Simulation summary

When substitutional Cl on the Te site (Cl(Te)) in wurtzite MgTe (1 in 18) is calculated with DFT-PBEsol (remark: doubtful), the total spin magnetic moment of the cell is 0.249 Bohr magnetons and the maximum spin magnetic moment on a single atom is 0.006 Bohr magnetons.

When C substituting for N in InBN2 (I-42d) (1 in 16) is calculated with DFT (r2SCAN), the total spin magnetic moment of the cell is 1 Bohr magnetons and the maximum spin magnetic moment on a single atom is 0.301 Bohr magnetons.

When substitutional Ni on the Sc site (Ni(Sc)) in monoclinic wolframite ScNbO₄ (1 in 4) is calculated with DFT (r2SCAN), the total spin magnetic moment of the cell is 3 Bohr magnetons and the maximum spin magnetic moment on a single atom is 1.995 Bohr magnetons.

We ran DFT-PBEsol on Co substituting for Nb in KNbO3 (P4mm) (16.7% Co) and found that its total spin magnetic moment of the cell is 1.996 Bohr magnetons and its maximum spin magnetic moment on a single atom is 1.055 Bohr magnetons.

We ran r2SCAN+rVV10 on substitutional Sb on the As site (Sb(As)) in triclinic H₂CuFe₂As₂O₁₀ (P1̄) (1 in 4) (remark: not the ground state) and found that its total spin magnetic moment of the cell is 22 Bohr magnetons and its maximum spin magnetic moment on a single atom is 4.045 Bohr magnetons.

When substitutional Sb on the Ge site (Sb(Ge)) in tetragonal GeO₂ (I4̄) (1 in 12) is calculated with DFT (r2SCAN), the total spin magnetic moment of the cell is 1 Bohr magnetons and the maximum spin magnetic moment on a single atom is 0.227 Bohr magnetons.

When substitutional As on the Se site (As(Se)) (3-fold site) in orthorhombic Sr₂GeSe₄ (Ama2) (1 in 16) is calculated with r2SCAN+D3(BJ), the total spin magnetic moment of the cell is 1 Bohr magnetons and the maximum spin magnetic moment on a single atom is 0.394 Bohr magnetons.

We ran MVS on a neutral As vacancy defect (Vac(As)) (next to 4 Al) in orthorhombic InAl₃P₂As₂ (Amm2) (32-atom cell) and found that its total spin magnetic moment of the cell is 1.014 Bohr magnetons and its maximum spin magnetic moment on a single atom is 0.081 Bohr magnetons.

We ran DFT (r2SCAN) on Ni substituting for V (site 1 of 2) in V2CrGaO6 (R3) (1 in 8) and found that its total spin magnetic moment of the cell is 3 Bohr magnetons and its maximum spin magnetic moment on a single atom is 2.485 Bohr magnetons.

When substitutional Al on the Si site (Al(Si)) in orthorhombic CuSiO₃ (Pmma) (8.33% Al) is calculated with rVV10 (remark: not the ground state), the total spin magnetic moment of the cell is 11 Bohr magnetons and the maximum spin magnetic moment on a single atom is 0.650 Bohr magnetons.

We ran r2SCAN+rVV10 on a neutral Cr vacancy in NaLi2CrO4 (I-42m) (32-atom cell) and found that its total spin magnetic moment of the cell is 4 Bohr magnetons and its maximum spin magnetic moment on a single atom is 0.655 Bohr magnetons.

When Ag substituting for Sr in SrAl4O7 (C2/c) (1 in 4) is calculated with r2SCAN+D3(BJ)-ATM, the total spin magnetic moment of the cell is 1 Bohr magnetons and the maximum spin magnetic moment on a single atom is 0.472 Bohr magnetons.

When substitutional Ba on the Rb site (Ba(Rb)) (6-fold site) in cubic Rb₃RhH₆ (Fm3̄m) (1 in 12) is calculated with WC (remark: doubtful), the total spin magnetic moment of the cell is 0.327 Bohr magnetons and the maximum spin magnetic moment on a single atom is 0.058 Bohr magnetons.

We ran DFT-PBEsol on a neutral Ca vacancy in a sheet of Sr2CaI6 (45-atom cell) and found that its total spin magnetic moment of the cell is 2 Bohr magnetons and its maximum spin magnetic moment on a single atom is 0.396 Bohr magnetons.

When substitutional Mn on the Cd site (Mn(Cd)) (site 3 of 4) in rhombohedral Cd₄Hg₃Te₇ (R3m) (1 in 12) is calculated with DFT-PBEsol (remark: doubtful: the moment doesn't fit the electron count, so bands are partly filled on this k-mesh), the total spin magnetic moment of the cell is 4.778 Bohr magnetons and the maximum spin magnetic moment on a single atom is 4.229 Bohr magnetons.

We ran OFR2 on a neutral La-on-Zr antisite (La(Zr)) in orthorhombic La₂ZrTiO₇ (Imma) (44-atom cell) and found that its total spin magnetic moment of the cell is 1 Bohr magnetons and its maximum spin magnetic moment on a single atom is 0.176 Bohr magnetons.

When a neutral In vacancy (site 2 of 2) in RbYIn2I6 (R3) (30-atom cell) is calculated with DFT (r2SCAN), the total spin magnetic moment of the cell is 1 Bohr magnetons and the maximum spin magnetic moment on a single atom is 0.311 Bohr magnetons.

We ran LDA+U on substitutional Y on the Zr site (Y(Zr)) in cubic ZrV₂O₇ (Pa3̄) (1 in 4) and found that its total spin magnetic moment of the cell is 0.995 Bohr magnetons and its maximum spin magnetic moment on a single atom is 0.057 Bohr magnetons.

We ran AM05+SOC on substitutional Ir on the Se site (Ir(Se)) (site 2 of 2) in β-SeO₂ (1 in 8) and found that its total spin magnetic moment of the cell is 0.988 Bohr magnetons, its maximum spin magnetic moment on a single atom is 0.496 Bohr magnetons and its maximum magnitude of the site-projected orbital moment is 0.159 Bohr magnetons.

We ran DFT-PBEsol on substitutional H on the O site (H(O)) (next to 1 Si) in tetragonal SnGeSi₂O₈ (P4̄) (1 in 16) and found that its total spin magnetic moment of the cell is 1 Bohr magnetons and its maximum spin magnetic moment on a single atom is 0.135 Bohr magnetons.

We ran DFT (LDA) on a neutral Zn vacancy defect (Vac(Zn)) (site 3 of 8) in trigonal Zn₈S₅SeTe₂ (P3m1) (48-atom cell) (remark: doubtful) and found that its total spin magnetic moment of the cell is 0.000 Bohr magnetons.

When substitutional Si on the P site (Si(P)) in rhombohedral ordered AlP₀.₁₂₅As₀.₈₇₅ (R3) (1 in 4) is calculated with DFT (LDA) (remark: doubtful), the total spin magnetic moment of the cell is 0.000 Bohr magnetons and the maximum spin magnetic moment on a single atom is 0.000 Bohr magnetons.

We ran DFT (LDA) on a neutral O vacancy defect (Vac(O)) (3-fold site) in tetragonal ScHf₂NbO₈ (I4̄) (24-atom cell) (remark: doubtful: a missing or small moment may come from starting with too little spin, or none) and found that its total spin magnetic moment of the cell is 0.001 Bohr magnetons and its maximum spin magnetic moment on a single atom is 0.000 Bohr magnetons.

We ran r2SCAN+D3(BJ) on a neutral O vacancy defect (Vac(O)) (next to 1 Bi and 2 In) in orthorhombic IrIn₂BiO₈ (Cmmm) (24-atom cell) (remark: not the ground state) and found that its total spin magnetic moment of the cell is 4 Bohr magnetons and its maximum spin magnetic moment on a single atom is 0.905 Bohr magnetons.